{"compound": "SiGe (F-43m) with Ga replacing 3.7% of the Si atoms (8.7×10²⁰ cm⁻³)", "system": "chemically ordered alloy, periodic neutral impurities, r2SCAN lattice of the undoped host, spin-orbit coupling neglected", "method": "HSE06 on r2SCAN geometries", "remark": "not checked against measurements", "dopant scattering potential for holes (rms matrix element times cell volume, between states 0.65 Å⁻¹ apart and 0.43 eV from the band edge) [eV Å³]": 50}
{"compound": "Si3Ge in the P-4m2 structure with 3.12% substitution of Ge by Al (3.8×10²⁰ cm⁻³)", "system": "chemically ordered alloy, periodic neutral impurities, r2SCAN lattice of the undoped host, spin-orbit coupling neglected", "method": "LAK on r2SCAN geometries", "remark": "not checked against measurements", "dopant scattering potential for holes (rms matrix element times cell volume, between states 0.49 Å⁻¹ apart and 0.25 eV from the band edge) [eV Å³]": 28}
{"compound": "2H-WSe2 (P63/mmc) with As on 1.56% of the Se sites (5.0×10²⁰ cm⁻³)", "system": "bulk layered crystal, periodic array of neutral dopants, at the undoped r2SCAN+rVV10 lattice, no spin-orbit coupling", "method": "LAK on r2SCAN+rVV10 geometries", "remark": "not checked against measurements", "dopant scattering potential for holes (rms matrix element times cell volume, between states 0.95 Å⁻¹ apart and 0.27 eV from the band edge) [eV Å³]": 9}
{"compound": "SiGe (F-43m) with Al replacing 3.7% of the Ge atoms (8.7×10²⁰ cm⁻³)", "system": "chemically ordered alloy, periodic neutral impurities, r2SCAN lattice of the undoped host, spin-orbit coupling neglected", "method": "LAK on r2SCAN geometries", "remark": "not checked against measurements", "dopant scattering potential for holes (rms matrix element times cell volume, between states 0.65 Å⁻¹ apart and 0.43 eV from the band edge) [eV Å³]": 40}
{"compound": "Si3Ge in the P-4m2 structure with 1.56% substitution of Ge by Al (1.9×10²⁰ cm⁻³)", "system": "chemically ordered alloy, periodic neutral impurities, r2SCAN lattice of the undoped host, spin-orbit coupling neglected", "method": "LAK on r2SCAN geometries", "remark": "not checked against measurements", "dopant scattering potential for holes (rms matrix element times cell volume, between states 0.40 Å⁻¹ apart and 0.08 eV from the band edge) [eV Å³]": 220}
{"compound": "InAs (F-43m) with Be replacing 1.56% of the In atoms (2.8×10²⁰ cm⁻³)", "system": "regular array of uncharged dopant atoms, r2SCAN+rVV10-optimized cell of the undoped host, spin-orbit effects omitted", "method": "DFT (r2SCAN)", "remark": "not checked against measurements", "dopant scattering potential for holes (rms matrix element times cell volume, between states 0.45 Å⁻¹ apart and 0.17 eV from the band edge) [eV Å³]": 16}
{"compound": "4H-SiC (P63mc) with In on 2.08% of the C sites (1.0×10²¹ cm⁻³)", "system": "periodic array of neutral dopants, site beside 4 Si (hexagonal), at the undoped r2SCAN lattice, site symmetry 3m, no spin-orbit coupling", "method": "DFT (r2SCAN)", "remark": "not checked against measurements; another form is close in energy, and other methods may prefer it", "dopant scattering potential for holes (rms matrix element times cell volume, between states 0.68 Å⁻¹ apart and 0.26 eV from the band edge) [eV Å³]": 45}
{"compound": "2H-MoS2 (P63/mmc) with V on 4.17% of the Mo sites (7.7×10²⁰ cm⁻³)", "system": "bulk layered crystal, periodic array of neutral dopants, at the undoped r2SCAN+rVV10 lattice, no spin-orbit coupling", "method": "HSE06 on r2SCAN+rVV10 geometries", "remark": "not checked against measurements", "dopant scattering potential for holes (rms matrix element times cell volume, between states 0.66 Å⁻¹ apart and 0.62 eV from the band edge) [eV Å³]": 110}
{"compound": "Tl-doped SiGe (F-43m, 6.25% of Si sites substituted, 1.5×10²¹ cm⁻³)", "system": "chemically ordered alloy, periodic neutral impurities, r2SCAN lattice of the undoped host, spin-orbit coupling neglected", "method": "HSE06 on r2SCAN geometries", "remark": "not checked against measurements", "dopant scattering potential for holes (rms matrix element times cell volume, between states 0.80 Å⁻¹ apart and 0.36 eV from the band edge) [eV Å³]": 170}
{"compound": "Al-substituted 3C-SiC (F-43m, 1.56% of the Si sublattice, dopant concentration 7.6×10²⁰ cm⁻³)", "system": "periodic neutral impurities, r2SCAN lattice of the undoped host, spin-orbit coupling neglected", "method": "DFT (r2SCAN)", "remark": "not checked against measurements", "dopant scattering potential for holes (rms matrix element times cell volume, between states 0.62 Å⁻¹ apart and 0.14 eV from the band edge) [eV Å³]": 20}
{"compound": "B-doped SiGe (F-43m, 6.25% of Ge sites substituted, 1.5×10²¹ cm⁻³)", "system": "chemically ordered alloy, periodic neutral impurities, r2SCAN lattice of the undoped host, spin-orbit coupling neglected", "method": "DFT (r2SCAN)", "remark": "not checked against measurements", "dopant scattering potential for holes (rms matrix element times cell volume, between states 0.80 Å⁻¹ apart and 0.36 eV from the band edge) [eV Å³]": 27}
{"compound": "bulk Si (Fd-3m) containing Ga_Si defects at a site fraction of 0.463% (2.3×10²⁰ cm⁻³)", "system": "periodic neutral impurities, r2SCAN lattice of the undoped host, spin-orbit coupling neglected", "method": "LAK on r2SCAN geometries", "remark": "not checked against measurements", "dopant scattering potential for holes (rms matrix element times cell volume, between states 0.39 Å⁻¹ apart and 0.12 eV from the band edge) [eV Å³]": 130}
{"compound": "2H-MoS2 (P63/mmc) with a substitutional Ta_Mo density of 7.7×10²⁰ cm⁻³ (4.17% of the Mo sublattice)", "system": "bulk layered material, ordered neutral dopants, lattice constants fixed at pristine r2SCAN+rVV10 values, SOC neglected", "method": "HSE06 on r2SCAN+rVV10 geometries", "remark": "not checked against measurements", "dopant scattering potential for holes (rms matrix element times cell volume, between states 0.66 Å⁻¹ apart and 0.62 eV from the band edge) [eV Å³]": 110}
{"compound": "2H-MoSe2 (P63/mmc) with a substitutional Nb_Mo density of 5.0×10²⁰ cm⁻³ (3.12% of the Mo sublattice)", "system": "bulk layered material, ordered neutral dopants, lattice constants fixed at pristine r2SCAN+rVV10 values, SOC neglected", "method": "LAK on r2SCAN+rVV10 geometries", "remark": "not checked against measurements", "dopant scattering potential for holes (rms matrix element times cell volume, between states 0.95 Å⁻¹ apart and 0.30 eV from the band edge) [eV Å³]": 35}
{"compound": "2H polytype of WS2 (P63/mmc) with niobium replacing 12.5% of the tungsten (2.3×10²¹ dopant atoms per cm³)", "system": "bulk layered material, ordered neutral dopants, lattice constants fixed at pristine r2SCAN+rVV10 values, SOC neglected", "method": "LAK on r2SCAN+rVV10 geometries", "remark": "not checked against measurements", "dopant scattering potential for holes (rms matrix element times cell volume, between states 1.14 Å⁻¹ apart and 0.96 eV from the band edge) [eV Å³]": 83}